Pd2YCaLi [Pnma, #62] was studied in r2SCAN, where its phonon-limited resistivity at 300 K along the most conductive direction (r2SCAN) equals 32.74 micro-ohm cm, its ρ_max/ρ_min over crystal directions in r2SCAN equals 1.40, its phonon contribution to the resistivity at 77 K (Ziman formula, r2SCAN meta-GGA) equals 7.08 micro-ohm cm, its temperature coefficient of resistivity (TCR) due to electron-phonon scattering at 300 K, calculated with r2SCAN equals 0.352 % per K, its τ_Drude (300 K, r2SCAN) equals 16.1 fs and its plasma energy ħω_p (r2SCAN) equals 2.90 eV.

Within r2SCAN, GaPd2Li [P63/mmc, #194] is found to have a phonon-limited resistivity at 300 K along the most conductive direction (r2SCAN) of 7.19 micro-ohm cm.